vdW-DF run on Hf3S2Se2Te2 [C2], sheet, 1 layer finished: electron affinity χ = 4.85 eV
TASK run on IrSiTe(010) slab [No. 14], 9.4 Å film finished: electron affinity χ = 4.64 eV
HSE06+D3 run on WMoS2Te2 [P2/m], sheet, 3 layers (remark: doubtful) finished: electron affinity χ = 3.23 eV
HSE06 run on RuTlF6(11-20) slab [No. 166], 3.8 Å film finished: electron affinity χ = 6.17 eV
LDA run on Ge2PtS2Te2 [No. 12], sheet, 2 layers finished: electron affinity χ = 5.16 eV
mBEEF run on wurtz-stannite Ag2ZnSiS4(110) slab, 10.0 Å film finished: electron affinity χ = 3.40 eV
vdW-DF-C09 run on In4Se3S, sheet (remark: doubtful) finished: electron affinity χ = 4.45 eV
LDA run on ordered Zr0.5Ti0.5AsTe(100) slab [No. 44], 3.6 Å film finished: electron affinity χ = 4.47 eV
HISS run on ordered YSc1.5Ga0.5N3(100) slab [No. 12], 13.7 Å film finished: electron affinity χ = 1.74 eV
MS-PBEl run on Sr2Cu2ZnO2S2(100) slab [No. 139], 7.9 Å film finished: electron affinity χ = 3.08 eV
r2SCAN+D3(BJ)-ATM run on CaYSe2F(100) slab [No. 129], 5.9 Å film (remark: doubtful: the cell's symmetry or starting geometry may have kept it from a lower structure) finished: electron affinity χ = 4.72 eV
HSE06 run on CoPTe [P21/c], (001) surface, 11.5 Å film finished: electron affinity χ = 4.61 eV
r2SCAN+SOC run on ZrP2O6F2, sheet finished: electron affinity χ = 3.37 eV
r2SCAN+D3(BJ)-ATM run on Ca2V2O7 [C2/m], (110) surface, 16.7 Å film finished: electron affinity χ = 3.51 eV
r2SCAN+SOC run on La3NPSb [P21/m], (010) surface, 12.9 Å film finished: electron affinity χ = 2.48 eV
LDA run on ordered Al0.5Ga0.5N(11-20) slab [No. 156], 7.9 Å film finished: electron affinity χ = 3.82 eV
HSE03 run on LaFe2AlO6(100) slab [No. 44], 11.1 Å film finished: electron affinity χ = 4.44 eV
PBEsol run on ordered Ga0.2Al0.8P0.4As0.6(100) slab [No. 44], 5.9 Å film finished: electron affinity χ = 5.16 eV
r2SCAN run on lanthanum lutetium oxide (LaLuO3) [No. 156], (11-20) facet, 3.7 Å film finished: electron affinity χ = 1.32 eV
LDA run on CaTiN2(100) slab [No. 59], 3.6 Å film finished: electron affinity χ = 1.92 eV
HSE03 run on PuBr3-type neodymium bromide, sheet, 2 layers finished: electron affinity χ = 5.00 eV
LDA run on Cu2SiSe3 [Cmc21], (100) surface, 5.7 Å film finished: electron affinity χ = 3.85 eV
rev-vdW-DF2 run on ordered MoSSe0.5Te0.5, sheet (remark: doubtful) finished: electron affinity χ = 3.91 eV
HISS run on InSbSe3 [Pnma], (100) surface, 5.0 Å film finished: electron affinity χ = 4.65 eV
r2SCAN run on ordered Ga0.2Al0.8N(100) slab [No. 82], 13.9 Å film finished: electron affinity χ = 4.70 eV
LDA run on SrTl2O2 [R-3m], sheet, 3 layers finished: electron affinity χ = 3.52 eV
LDA run on InGa5Te4S2 [No. 8], sheet, 1 layer (remark: doubtful) finished: electron affinity χ = 4.15 eV
LDA run on Rb2LiCrBr6(10-10) slab [No. 164], 18.9 Å film finished: electron affinity χ = 3.90 eV
r2SCAN run on CoTeMoO6, V_O^{0} center (1-fold site) in a sheet, 36-atom cell (remark: not the ground state; doubtful) finished: electron affinity χ = 4.48 eV
r2SCAN run on MoSeTe [No. 58], sheet, 3 layers finished: electron affinity χ = 3.93 eV
LDA run on TiSnS3Se, neutral Sn-on-Ti antisite (next to 4 S and 2 Se) in a sheet, 36-atom cell (remark: doubtful) finished: electron affinity χ = 5.84 eV
HLE17 run on CsRbPtC2(11-20) slab [No. 156], 5.5 Å film finished: electron affinity χ = 0.79 eV